amorphous SiO2 with 4.1 OH per nm², reaction [C4H10O3P]* + Mo(CO)6 → [C4H10O3P]Mo(CO)5* + CO at a full inhibitor layer of butylphosphonic acid (bound by BuPO3H2 + OH* → PC4H10O3* + H2O; 3.4 per nm²), 1.45 nm² cell / HSE06-D3(BJ)//r2SCAN+rVV10 (remark: not checked against measurements; one patch of a glass that a learned potential made; the separated products may be too high; the slab has a lower form) / reaction energy (from the separated reactants to the separated products): 0.53 eV
the reaction CH2CHCHCO* → CHCHCHCO* + H* on Rh(111) / RPBE//rev-vdW-DF2 (remark: not checked against measurements) / reaction energy (each species adsorbed separately): 0.17 eV
amorphous SiOCN with 11% H (modelled as Si40O40N18C10H14), reaction Si-C + HF → Si-F + H-C of one molecule with one Si-C bond, at one 1.84 Å bond picked as typical, with the attacked Si bonded to 1 O and 3 C, and the leaving C to 2 H and 2 Si at angles of 105°, 109° and 114° to the bond / r2SCAN on r2SCAN+rVV10 geometries (remark: the same calculation in r2SCAN+rVV10 missed its lab check on reaction energies; the glass is a bond-switching model) / reaction energy (from the free gas and the empty glass, negative if favourable): -0.61 eV
CH3NHCH* dissociation to CH3NHC* + H* at the (110) surface of tungsten / optB88-vdW//rev-vdW-DF2 (remark: not checked against measurements) / reaction energy (each species adsorbed separately): -0.58 eV
reaction Ti(N(CH3)2)2* → Ti(CH3NCH2)(N(CH3)2)* + H* on Si/Ti-terminated C54-TiSi2(131) (axes a < b < c) / r2SCAN+rVV10//rev-vdW-DF2 (remark: this method puts whole depositions too far uphill) / reaction energy (each species adsorbed separately): 0.20 eV
amorphous Si3N4 surface with 4.3 NH2 nm⁻² and 4.3 NH nm⁻², reaction N-H* + Si3H8 → N-SiH2(SiH3)* + SiH4, slab cell with a surface area of 1.16 nm² / rev-vdW-DF2//r2SCAN+rVV10 (remark: not checked against measurements; its edge-sharing tetrahedra may be unusually reactive; one patch of a glass that a learned potential made; other bonds change too; the slab has a lower form) / reaction energy (from the separated reactants to the adsorbed products): -1.00 eV / reaction energy (from the separated reactants to the separated products): -0.72 eV / desorption energy of the gaseous product: 0.28 eV
HCN* dissociation to CH* + N* at the (111) surface of iridium / optB88-vdW//rev-vdW-DF2 (remark: not checked against measurements) / reaction energy (each species adsorbed separately): -0.82 eV
the reaction RuO(tmm)* → Ru(tmm)* + O* on Ru(10-11), tmm: trimethylenemethane / RPBE//rev-vdW-DF2 (remark: this method puts whole depositions too far uphill) / reaction energy (each species adsorbed separately): -0.19 eV
the reaction TiNI* + H* → TiN* + HI* on N/Ti-terminated TiN(100) / rev-vdW-DF2 (remark: this method puts whole depositions too far uphill) / reaction energy (each species adsorbed separately): 2.19 eV
carbon-doped oxide (SiCOH) with one CH3 for every three Si (amorphous Si30C10O55H30 model), reaction Si-O + NH3 → Si-NH2 + H-O of one molecule with one Si-O bond, representative scissile bond of 1.62 Å, attacked Si center 4-fold coordinated by O, departing O 2-fold by Si with a bond angle of 137° / PBE0-D3(BJ) on r2SCAN+rVV10 geometries (remark: the same calculation in r2SCAN+rVV10 missed its lab check on reaction energies; the glass is a bond-switching model) / reaction energy (from the free gas and the empty glass, negative if favourable): 1.24 eV
SiHOC(CH3)(CHC(CH3)(O))* → acac* + SiH* on the Ru/Si-terminated (110) surface of CsCl-type RuSi, acac: acetylacetonate / r2SCAN+rVV10//rev-vdW-DF2 (remark: not checked against measurements) / reaction energy (each species adsorbed separately): 0.58 eV
reaction AlCpI2* → AlI2* + (Cp)* on Al/Co-terminated CoAl(110) / RPBE//rev-vdW-DF2 (remark: this method puts whole depositions too far uphill; a bond is so stretched that an adsorbate may be little more than its pieces; close to its periodic image, so may depend on the cell's size) / reaction energy (each species adsorbed separately): 0.13 eV